Simulation summary

- CN4Ti5(110) surface in I4/mmm, 6.3 Å thick film: PBEsol surface energy 1.56 J/m2
- CaSe4Y2 in Imma, P replacing Se (P_Se) (4-fold site), 1/32 substitution: r2SCAN lattice constant a 8.316 Å, lattice constant b 8.307 Å, lattice constant c 11.49 Å, mean distance from the doped site to its 4 nearest neighbours 2.825 Å, change in volume per atom 0.027 %
- BiCoCuIn in Pmn21: r2SCAN+rVV10 volume 17.4 Å³/atom
- BiSbSc2Te6 in Cm, 2D slab, 2L: r2SCAN+rVV10 (remark: doubtful) ionization energy 5.35 eV
- Ir2La2Pt4Zn in C2/m: r2SCAN+rVV10 density of states within about 0.4 eV of the Fermi level 0.737 states/eV per atom
- NiSi2V2 in C2/m: PET-OMat-S (machine-learned potential) shear modulus (Hill average) 59.83 GPa, Young's modulus (Hill average) 161.6 GPa, Poisson's ratio (Hill average) 0.351, longitudinal speed of sound in a polycrystal 6.800 km/s, transverse speed of sound in a polycrystal 3.260 km/s, elastic Debye temperature 466.7 K
- LaPo2Y in P4/mmm: PET-MAD-S 1.6 (machine-learned potential) (remark: doubtful: the cell and its end members may not have kept one structure) energy of mixing from LaPo and YPo in the Fm-3m structure 11.86 meV/atom
- 2H-VSe2 in P63/mmc: r2SCAN+D3(BJ)-ATM largest spin moment on one atom 1.107 μB, orbital moment of the most magnetic element -0.009 μB